Calculated properties

When an O atom (bonded to 2 In and 2 Ga; 3.06 Å from the defect) at an O vacancy (charge 0; the missing O was bonded to 1 In, 1 Ga and 1 Zn; nearest metals In at 1.4 Å, Ga at 1.6 Å, Zn at 2.3 Å, Zn at 2.8 Å and Zn at 3.0 Å) in non-crystalline InGaZnO4 is calculated with HSE06 on r2SCAN geometries (remark: such values missed their lab check; a learned potential made the glass), the nuclear quadrupole coupling constant C_Q of ¹⁷O is -1.90 MHz.